Calculated properties

C-type La2O3, aluminum-on-lanthanum substitution, Wyckoff position 24d, coordinated by 6 O at an average distance of 2.45 Å | HSE06 (remark: this charge state isn't settled) | nearest-neighbour Al–O distance, charge state +4: 1.76 Å | displacement of Al from the lattice site in charge state +4: 0.89 Å